DFT results

Calculations on the reaction Si-H* + SiMe3(NMe2) → Si-NMe2* + SiHMe3 (SiMe3(NMe2) = (dimethylamino)trimethylsilane) on NH2/H-terminated Si(100)-(2×1) (one of each per dimer, all NH2 on the same side of the dimer row) (in-plane cell area 1.18 nm²) with HSE06-D3(BJ)//r2SCAN+rVV10 (remark: not checked against measurements) yield an energy change of reaction from isolated reactants to adsorbed products of -0.35 eV, a ΔE_r for non-interacting reactants going to non-interacting products of -0.01 eV and a desorption energy of the gaseous by-product of 0.35 eV.
Calculations on the gas-phase reaction Sn(guan)2 → Sn(guan) + guan (guan: N,N'-diisopropyl-2-dimethylamidoguanidinato) with ωB97M-V//PBE0-D3(BJ) (remark: not checked against measurements) yield a reaction enthalpy for bond cleavage at 298 K of 301.0 kJ/mol, a G(products) − G(reactants) at 298 K and 1 bar of 230 kJ/mol, a G(products) − G(reactants) at 500 K and 1 bar of 180 kJ/mol and a G(products) − G(reactants) at 700 K and 1 bar of 131 kJ/mol.
With r2SCAN-D4/SMD//B3LYP-D4, we obtain for the aqueous reaction HOOCCOOH + Zn(OH)(OGa(OH)2(H2O))(H2O)2 → Zn(OH)(OC(O)(C(O)(OH)))(H2O)2 + Ga(OH)3(H2O) (pure water as a continuum only, non-dissociated solutes at 1 mol/L) (remark: checked against only a few measurements) a Gibbs free energy of reaction at 25 °C of -1.4 kJ/mol.
Calculations on a C atom (in C6H18N3Sn; bonded to 3 H and N; C-N 1.41 Å) of reacted Sn(NMe2)4 (split into C6H18N3Sn (on Ru) and C2H6N (on Ru)) on Ru(0001), with a quarter layer of O in hcp hollows (2×2) (coverage 0.99 per nm²) with RPBE ΔSCF on r2SCAN+rVV10 geometries (remark: not checked against measurements; other products may be lower) yield a work-function-corrected C 1s binding energy shift (adsorbate-free surface Φ added) from C bonded to 3 H and N in tetrakis(dimethylamido)tin(IV) vapour of -0.86 eV.
With B2GP-PLYP-D3(BJ)//ωB97X-D3(BJ), we obtain for dissociative electron attachment to gas-phase In(OH) giving OH⁻ and In (remark: not checked against measurements) a thermochemical onset at 0 K of 2.30 eV.
Calculations on near-interfacial V_O in an amorphous HfO2/Al2O3 bilayer, both layers amorphous (0.9 Å into the amorphous HfO2 from interface 1, total charge +1, reaction: H in the O vacancy → the vacancy + H on a nearby anion) with r2SCAN + transition-state theory with a kT/h prefactor (remark: one path at one site in one model; an end point may not be fully relaxed; not checked against measurements) yield a log10 of the ZPE-corrected forward rate constant in s⁻¹ at 125 °C of -20.8, a log10 of the ZPE-corrected forward rate constant in s⁻¹ at 400 °C of -6.8, a log10 of the ZPE-corrected reverse rate constant in s⁻¹ at 125 °C of 8.3 and a log10 of the ZPE-corrected reverse rate constant in s⁻¹ at 400 °C of 10.4.
With RPBE, we obtain for the (121) twin boundary in NiSi of MnP structure type (remark: not checked against measurements) a work of separation of 2.40 J/m^2.
With HSE06 on r2SCAN geometries (VASP), we obtain for Si on Ga's site at the antiphase boundary on (110) in GaSb [F-43m] (charge +1) (remark: not checked against measurements) an E_seg at the site nearest the fault plane, negative for binding of -0.213 eV.
Calculations on dissolved Mo in RuAl [Pm-3m] (rich limits set by the pure elements or spontaneous vacancies, ignoring other compounds) with RPBE on r2SCAN geometries (remark: the same calculation in r2SCAN missed its lab check; this route is in doubt) yield an equilibrium activation energy for diffusion by the Ru vacancy mechanism, relative to its most stable site (Ru-rich limit) of 5.45 eV, a Ru-rich equilibrium activation enthalpy of diffusion via V_Al, with its most stable site as the zero of energy of 5.97 eV, an Al-rich equilibrium activation enthalpy of diffusion via V_Ru, with its most stable site as the zero of energy of 2.38 eV and an equilibrium activation energy for diffusion by the Al vacancy mechanism, relative to its most stable site (Al-rich limit) of 7.97 eV.
With r2SCAN, we obtain for a Zn atom (bonded to 4 O; 2.78 Å from the defect) at interstitial H (charge +1; as a hydroxyl; nearest metals Ga at 2.4 Å, Zn at 2.7 Å, Zn at 2.8 Å, Zn at 2.9 Å and Ga at 3.0 Å) in amorphous In-Ga-Zn-O (In:Ga:Zn = 3:1:1) (remark: such values missed their lab check; a learned potential made the glass) a nuclear quadrupole coupling constant C_Q of ⁶⁷Zn of -22.1 MHz and an asymmetry parameter of the nuclear quadrupole interaction of 0.76.
With HSE06-D3(BJ)//r2SCAN+rVV10, we obtain for MoF6 adsorbed on clean a-Al2O3 surface (in-plane cell area 1.11 nm²) (remark: not checked against measurements; one patch of a glass that a learned potential made; the adsorbed molecule has a nearly broken bond) a molecular adsorption energy (negative if bound) of -2.52 eV.
Calculations on surface-bound OH on the mixed Al/Co-terminated (110) plane of CoAl (slab cell with a surface area of 0.91 nm²) with RPBE//rev-vdW-DF2 (remark: not checked against measurements; the surface itself rearranges; may include the slab's own magnetism; the program warned about an electronic state) yield an average formation energy per adsorbate at a coverage of 13.2 nm⁻², relative to gas-phase H2O and H2 of -0.37 eV.